Compound, Symmetry, Case, Method, Result
TaNbCuNi, P4mm, -, DFT (LDA), electronic DOS in a window of about ±0.2 eV centered on the Fermi energy 0.613 states/eV per atom; avg. Fermi velocity vF 3.278 10⁵ m/s
LaSc2Ga3, P4/mmm, "+1.6% biaxial strain in the (001) plane, other dimensions held", r2SCAN+D3(BJ)-ATM, electronic DOS in a window of about ±0.2 eV centered on the Fermi energy 0.465 states/eV per atom; E(ε) − E(0) 5.322 meV/atom; mean in-plane stress (negative in compression) 2.457 GPa